First-principles data

CoSc2O4 (P4_122, #91) was studied in r²SCAN+U, where its compression modulus equals 171 GPa.

CaV2O6 (C2/m, #12) was studied in HSE06 hybrid DFT, where its calculated bandgap energy equals 4.5 eV.

Within r2SCAN meta-GGA, Zn2Sn2SbP3 (C2, #5) is found to have a high-frequency dielectric constant ε∞ (r2SCAN) of 12.34.

Ni11Ru11Al20Te2 (P-4m2, #115) was studied in r2SCAN meta-GGA, where its D_calc equals 7.06 g/cm^3, its E_compound − E_competing phases equals 42 meV/atom and its density of states at the Fermi level equals 0.28 per eV per atom.

ZnTiMoO6 (010) (Pbcn, #60) (slab: large) was studied in the study of adsorption in HSE06 (starting from r²SCAN's structures), where its HSE06 adsorption energy of OH equals 2.47 eV.

RbHf6N8 (P2/m, #10) was studied in r2SCAN meta-GGA, where its compression modulus equals 111 GPa.

Within r²SCAN+rVV10, Li3TaSe4 (I-42m, #121) is found to have a net magnetization of 0.0 μ_B/atom.

Ta4Pt5Ge5 (110) (I-4, #82) was studied in r2SCAN meta-GGA, where its surface energy σ equals 1.8 J/m².